{"compound": "Mg2GaSn3", "space_group": "P4/mmm, #123", "method": "DFT (r2SCAN)", "ε_2 at 3 eV excluding the intraband (Drude) term": 9.7, "ε_2 at 5 eV excluding the intraband (Drude) term": 2.1}
{"compound": "ScAgGa4", "space_group": "Immm, #71", "method": "DFT (r2SCAN)", "ε_2 at 3 eV excluding the intraband (Drude) term": 18, "ε_2 at 5 eV excluding the intraband (Drude) term": 6.4}
{"compound": "BaPdSb", "space_group": "P-6m2, #187", "method": "r2SCAN+rVV10", "ε_2 at 3 eV excluding the intraband (Drude) term": 3.5, "ε_2 at 5 eV excluding the intraband (Drude) term": 6.4}
{"compound": "Sc4SbPTe2", "space_group": "P2/m, #10", "method": "DFT (r2SCAN)", "ε_2 at 3 eV excluding the intraband (Drude) term": 9.7, "ε_2 at 5 eV excluding the intraband (Drude) term": 8.6}
{"compound": "fluorite-type CuAl2", "method": "DFT (r2SCAN)", "ε_2 at 3 eV excluding the intraband (Drude) term": 35, "ε_2 at 5 eV excluding the intraband (Drude) term": 4.6}
{"compound": "W2Mo", "space_group": "P-3m1, #164", "method": "DFT (r2SCAN)", "ε_2 at 3 eV excluding the intraband (Drude) term": 23, "ε_2 at 5 eV excluding the intraband (Drude) term": 26}
{"compound": "MnAuZn2", "space_group": "Fm-3m, #225", "method": "DFT (r2SCAN)", "ε_2 at 0.5 eV excluding the intraband (Drude) term": 30, "ε_2 at 0.75 eV excluding the intraband (Drude) term": 12, "ε_2 at 1 eV excluding the intraband (Drude) term": 8.1, "ε_2 at 1.25 eV excluding the intraband (Drude) term": 7.4, "ε_2 at 1.5 eV excluding the intraband (Drude) term": 10, "ε_2 at 2 eV excluding the intraband (Drude) term": 7.7}
{"compound": "Ca4Au5Zn2", "space_group": "P2/m, #10", "method": "DFT (r2SCAN)", "ε_2 at 0.5 eV excluding the intraband (Drude) term": 83, "ε_2 at 0.75 eV excluding the intraband (Drude) term": 44, "ε_2 at 1 eV excluding the intraband (Drude) term": 26, "ε_2 at 1.25 eV excluding the intraband (Drude) term": 20, "ε_2 at 1.5 eV excluding the intraband (Drude) term": 16, "ε_2 at 2 eV excluding the intraband (Drude) term": 11}
{"compound": "La2PdAl", "space_group": "P4/mmm, #123", "method": "DFT (r2SCAN)", "ε_2 at 0.5 eV excluding the intraband (Drude) term": 51, "ε_2 at 0.75 eV excluding the intraband (Drude) term": 43, "ε_2 at 1 eV excluding the intraband (Drude) term": 30, "ε_2 at 1.25 eV excluding the intraband (Drude) term": 21, "ε_2 at 1.5 eV excluding the intraband (Drude) term": 33, "ε_2 at 2 eV excluding the intraband (Drude) term": 22}
{"compound": "Mg3Rh3Zn2B", "space_group": "P-62m, #189", "method": "DFT (r2SCAN)", "ε_2 at 0.5 eV excluding the intraband (Drude) term": 34, "ε_2 at 0.75 eV excluding the intraband (Drude) term": 36, "ε_2 at 1 eV excluding the intraband (Drude) term": 26, "ε_2 at 1.25 eV excluding the intraband (Drude) term": 19, "ε_2 at 1.5 eV excluding the intraband (Drude) term": 20, "ε_2 at 2 eV excluding the intraband (Drude) term": 19}
{"compound": "LaZr8", "space_group": "I4/mmm", "method": "DFT (r2SCAN)", "ε_2 at 0.5 eV excluding the intraband (Drude) term": 96, "ε_2 at 0.75 eV excluding the intraband (Drude) term": 50, "ε_2 at 1 eV excluding the intraband (Drude) term": 46, "ε_2 at 1.25 eV excluding the intraband (Drude) term": 38, "ε_2 at 1.5 eV excluding the intraband (Drude) term": 29, "ε_2 at 2 eV excluding the intraband (Drude) term": 21}
{"compound": "ZrMoMn4", "space_group": "F-43m", "method": "DFT (r2SCAN)", "ε_2 at 3 eV excluding the intraband (Drude) term": 19, "ε_2 at 5 eV excluding the intraband (Drude) term": 11}
{"compound": "Y3MgNi8", "space_group": "R3m", "method": "DFT (r2SCAN)", "ε_2 at 3 eV excluding the intraband (Drude) term": 12, "ε_2 at 5 eV excluding the intraband (Drude) term": 7.7}
{"compound": "Ba2Ir3CuSn4", "space_group": "P-4m2, #115", "method": "DFT (r2SCAN)", "ε_2 at 0.5 eV excluding the intraband (Drude) term": 73, "ε_2 at 0.75 eV excluding the intraband (Drude) term": 51, "ε_2 at 1 eV excluding the intraband (Drude) term": 30, "ε_2 at 1.25 eV excluding the intraband (Drude) term": 22, "ε_2 at 1.5 eV excluding the intraband (Drude) term": 18, "ε_2 at 2 eV excluding the intraband (Drude) term": 15}
{"compound": "Ca4Pd2N", "space_group": "I4/mmm, #139", "method": "DFT (r2SCAN)", "ε_2 at 3 eV excluding the intraband (Drude) term": 12, "ε_2 at 5 eV excluding the intraband (Drude) term": 2.4}
{"compound": "Ti2Pd9Pt", "space_group": "P4/mmm, #123", "method": "DFT (r2SCAN)", "ε_2 at 3 eV excluding the intraband (Drude) term": 20, "ε_2 at 5 eV excluding the intraband (Drude) term": 5.6}